DFT results

At the r²SCAN+rVV10 level, a surface Cu atom (bonded to 8 Cu, and to F of the adsorbate; 0.1 Å above the adsorbate-free surface's top heavy atom; one of 4 alike) beside reacted NF3 (split into FN (on Cu) and 2 × F (on Cu)) on bare Cu(100) (coverage 0.99 per nm²) (remark: other products may be lower) shows a shortest Cu–Cu bond length of 2.46 Å, a maximum Cu–Cu bond length of 2.69 Å and a d(Cu–F_ads) of 1.93 Å.